According to HSE06 + one-dimensional multiphonon theory, the P self-interstitial (Pᵢ) in zinc blende indium phosphide (space group F4̄3m) (net spin 0 μB at charge +3 and 1 μB at charge +2) (remark: one charge is never the lowest (negative U); one vibration describes it poorly; from an extrapolated curve; other routes probably dominate; depends on where the coupling is taken; such values missed their lab check badly, and real capture can be far faster) has a direct multiphonon capture cross-section at 300 K (electron capture at charge +3) of 5.4e-16 cm², a direct multiphonon capture cross-section at 150 K (electron capture at charge +3) of 2.2e-16 cm², a direct multiphonon capture cross-section at 450 K (electron capture at charge +3) of 1e-15 cm², a direct multiphonon capture coefficient at 300 K (electron capture at charge +3) of 2.2e-08 cm³/s and an activation energy of the capture cross-section near 300 K (electron capture at charge +3) of 0.04 eV.